Calculated properties

PET-OMat-S+D3(BJ) (machine-learned potential) predicts that the (11-20) surface of InGaAsBi (R3m) (4.5 Å film) has a surface energy of 0.5 J/m2.
Experimentally, Mo (bcc, Im-3m) has a mean surface energy of 2.2 J/m². PET-OMat-S (machine-learned potential) predicts that the (1 1 1) body-centered cubic molybdenum surface (6.4 Å film) has a surface energy of 3.0 J/m2.
DFT (PBEsol) gives the (001) surface of MnP-type NiSi (Pnma) (8.4 Å film) (remark: doubtful: it includes the strain energy of another functional's geometry) a surface energy of 2.2 J/m2.
DFT (PBEsol) predicts that the (0 1 0) In3AuSn surface (Cm) (7.0 Å film) has a surface energy of 0.6 J/m2.
DFT (PBEsol) predicts that the (11-20) CoCu3 surface (R-3m) (7.5 Å film) has a surface energy of 2.2 J/m2.
PET-OMat-S (machine-learned potential) gives the (1 0 0) GaSbP2 surface (Ima2) (9.6 Å film) a surface energy of 0.6 J/m2.
SevenNet-l3i5 (machine-learned potential) gives the (1 0 0) Fe2CoNi surface (I4/mmm) (5.5 Å film) a surface energy of 2.9 J/m2.
DFT (PBE) predicts that the (10-10) GaSc2N3 surface (P-3m1) (5.5 Å film) has a surface energy of 1.8 J/m2.
DFT (PBEsol) gives the (11-20) surface of copper indium oxide (CuInO2) (P3m1) (5.1 Å film) a surface energy of 0.7 J/m2.
BLYP predicts that the (010) surface of CoWP (Pnma) (3.7 Å film) (remark: doubtful: it includes the strain energy of another functional's geometry) has a surface energy of 1.6 J/m2.
DFT (PBE) predicts that the (1 1 0) CsCl-type PdCu surface (14.7 Å film) (remark: doubtful: it includes the strain energy of another functional's geometry) has a surface energy of 1.5 J/m2.
DFT-LDA gives the (1 1 0) TiRuNiAl surface (P4mm) (8.6 Å film) (remark: doubtful: it includes the strain energy of another functional's geometry) a surface energy of 2.2 J/m2.
SevenNet-0 (machine-learned potential) predicts that the (11-20) surface of NaTaN2 (R-3m) (7.8 Å film) has a surface energy of 1.5 J/m2.
DFT (PBE) predicts that the (1 0 0) In2Ga3N2As3 surface (Imm2) (5.8 Å film) has a surface energy of 0.6 J/m2.
RPBE gives the (0 1 0) surface of gallium orthoniobate (GaNbO4) (Cmmm) (6.7 Å film) (remark: doubtful: it includes the strain energy of another functional's geometry) a surface energy of 0.0 J/m2.
MACE-MPA-0 (machine-learned potential) predicts that the (010) surface of FeB4 (Pnnm) (5.3 Å film) has a surface energy of 3.3 J/m2.
Measurements on VC (Fm-3m) find a mean surface energy of 1.35 J/m². DFT (PBE) predicts that the (11-20) WC-type vanadium(IV) carbide surface (9.8 Å film) (remark: doubtful: it includes the strain energy of another functional's geometry) has a surface energy of 2.6 J/m2.
SevenNet-0+D3(BJ) (machine-learned potential) gives the (0 0 1) wolframite-type scandium orthotantalate surface (5.1 Å film) a surface energy of 1.4 J/m2.
DFT (PBEsol) gives the (1 1 0) TaRe2 surface (I4/mmm) (6.7 Å film) a surface energy of 3.0 J/m2.
PET-OMat-S (machine-learned potential) gives the (0 1 0) BaSeS surface (Cc) (7.4 Å film) a surface energy of 0.5 J/m2.
SevenNet-l3i5 (machine-learned potential) predicts that the (11-20) surface of caesium hexafluorobismuthate (CsBiF6) (R-3) (12.0 Å film) has a surface energy of 0.1 J/m2.
DFT (PBE) predicts that the (11-20) ordered Hf0.5Zr0.5NiSn surface (R3m) (4.2 Å film) (remark: doubtful: it includes the strain energy of another functional's geometry) has a surface energy of 1.8 J/m2.
PET-MAD-S 1.6 (machine-learned potential) gives the (1 1 1) Al3Zn surface (Pm-3m) (7.0 Å film) a surface energy of 0.9 J/m2.
DFT (PBE) gives the (0 0 1) AuTeI surface (P21/c) (14.3 Å film) (remark: doubtful: it includes the strain energy of another functional's geometry) a surface energy of 0.2 J/m2.